Calculated properties

Task: estimate the r²SCAN+rVV10 result for Sr2ZnSbP (P21/m).
Answer: root-mean-square displacement of Sr along one axis at 298 K 0.113 Å, root-mean-square displacement of Zn along one axis at 298 K 0.115 Å, root-mean-square displacement of Sb along one axis at 298 K 0.108 Å and root-mean-square displacement of P along one axis at 298 K 0.104 Å

Task: estimate the DFT-r2SCAN result for MgBa₃GeN₄ (Pnna).
Answer: root-mean-square displacement of Ba along one axis at 298 K 0.100 Å, root-mean-square displacement of Mg along one axis at 298 K 0.083 Å, root-mean-square displacement of Ge along one axis at 298 K 0.075 Å and root-mean-square displacement of N along one axis at 298 K 0.100 Å